* Si0.5Ge0.5(100) with Si–OH and Ge–H on every dimer, alternating sides along the dimer row, surface Ge atom (bonded to H, Si and Ge, and to Si of the adsorbate; 1.5 Å below the adsorbate-free surface's top heavy atom) beside reacted SiH2I2 (split into H2ISi (on Ge) and I (on Si)), coverage 0.82 per nm²: PBEsol ΔSCF on r2SCAN+rVV10 geometries (remark: its lab check passed, but had no case like this; one random arrangement of the alloy; a 3p hole stands in for the 3d one; other products may be lower) E_B(Ge 3d5/2) (adsorbate-free surface E_vac = 0, calibrated to one experimental line) 33.62 eV, E_B(Ge 3d5/2) − E_B(substrate Ge 3d5/2) 0.25 eV